1. BSb (F-43m), face: (0 0 1): r2SCAN+rVV10 (001) surface energy (lowest-energy termination) 0.95 J/m^2, work function Φ of the (001) surface (lowest-energy termination) 5.40 eV
2. K2Sc6Se6S3 (P-31m, No. 162), face: (0 0 1): r2SCAN meta-GGA (001) surface energy (lowest-energy termination) 0.30 J/m^2
3. AgCuZnSiS4 (I-4), face: (0 0 1): r2SCAN+rVV10 (001) surface energy (lowest-energy termination) 0.69 J/m^2
4. Ag2ZnSiSe4 (I222, No. 23): r2SCAN+rVV10 (001) surface energy (lowest-energy termination) 0.68 J/m^2
5. Ra2Pa2O7 (Imma, No. 74): r2SCAN meta-GGA (001) surface energy (lowest-energy termination) 0.90 J/m^2
6. Hf2Nb3C2 (I4/mmm, No. 139), face: (0 0 1): r2SCAN meta-GGA (001) surface energy (lowest-energy termination) 2.10 J/m^2, work function Φ of the (001) surface (lowest-energy termination) 3.29 eV
7. La3Lu2Al3O12 (Ia-3d, No. 230), face: (0 0 1): r2SCAN meta-GGA (001) surface energy (lowest-energy termination) 1.28 J/m^2